Simulation summary

Within HSE06 on r2SCAN geometries, a Zn atom (bonded to 4 O; 3.79 Å from the defect) at interstitial H (charge +1; as a hydroxyl; nearest metals Zn at 2.4 Å, Zn at 2.5 Å, Zn at 2.5 Å, In at 2.7 Å and Ga at 2.9 Å) in amorphous InGaZnO4 (remark: such values missed their lab check; a learned potential made the glass; the sign means little, as η is near 1) is found to have a QCC C_Q for Zn-67 of 24.5 MHz.